According to HISS, a vacant O site near the interface between SiO₂ and relaxed Si₀.₂₅Ge₀.₇₅(001) (layer: amorphous SiO₂, distance from interface 2: 2.9 Å, bonded atoms: 2 Si) (remark: one site in one model; shallow levels aren't counted) has a stable charge across the gap of Si0.25Ge0.75 of 0.00 e.